Computed values

compound, symmetry, system, theory, result
AlB2Ga2P5, Cm, -, r2SCAN meta-GGA, hole eff. mass (directional harmonic avg.) 0.285 m_0; median ħω of optical transitions 5.237 eV; mixing energy relative to Ga2Al3P5 and Ga2B3P5 in the Cm structure 55.02 meV/atom
Al5Cu2Ir2Ni, Amm2, "(010) surface plane, 6.3 Å thick", r2SCAN meta-GGA, surface energy per unit area 1.51 J m-2